Computed values

With DFT (PBEsol), we obtain for FeNbO₄ (space group Cmcm) (same cell size and shape as FeVO₄) a magnetic moment per atom of 0.72 μB per atom.